{"formula": "MnIr4Ga3", "sg": "I4/mmm", "case": "Mg at the Mn position, on 1 of 4 sublattice sites", "xc": "PBEsol", "substitution energy [eV]": -0.8}